{"formula": "L10 IrV", "case": "(101) face, film 8.7 angstroms in thickness", "xc": "r2SCAN+D3(BJ)-ATM", "work function [eV]": 4.52}
{"formula": "IrIn2O6", "sg": "Pnnm", "case": "(001) surface, 13.1 Å film", "xc": "HSE06", "work function [eV]": 5.22}
{"formula": "Nb2FeS6", "case": "neutral Fe_Nb defect in a sheet, 27-site supercell", "xc": "PBEsol", "work function [eV]": 5.59}
{"formula": "NiNbTi", "sg": "No. 46", "case": "(010) face, film 6.1 angstroms in thickness", "xc": "optB88-vdW", "work function [eV]": 3.28}
{"formula": "HfTi2Al2", "case": "(100) film, about 7 Å thick (on the ordered crystal's own axes), with Mg for the outermost Al", "xc": "r2SCAN", "remark": "doubtful", "work function [eV]": 3.80}
{"formula": "Ni2Co3", "sg": "No. 166", "case": "(11-20) face, film 7.3 angstroms in thickness", "xc": "PBEsol", "work function [eV]": 4.52}
{"formula": "SnZrScC", "sg": "No. 187", "case": "(11-20) face, film 6.7 angstroms in thickness", "xc": "LDA", "work function [eV]": 3.34}
{"formula": "InAuSc", "sg": "No. 194", "case": "(10-10) face, film 16.5 angstroms in thickness", "xc": "PBEsol", "work function [eV]": 3.16}
{"formula": "HfMoSi", "sg": "P-62m", "case": "(10-10) surface, 12.1 Å film", "xc": "HSEsol", "work function [eV]": 4.18}
{"formula": "Pt2CoFe", "sg": "No. 139", "case": "(100) face, film 9.4 angstroms in thickness", "xc": "PBEsol", "work function [eV]": 5.08}
{"formula": "Al3Ni2Ta", "sg": "No. 123", "case": "(110) face, film 6.1 angstroms in thickness", "xc": "r2SCAN", "work function [eV]": 4.59}
{"formula": "AgAl6", "sg": "R-3m", "case": "(11-20) surface, 5.7 Å film", "xc": "r2SCAN+D3(BJ)-ATM", "work function [eV]": 4.23}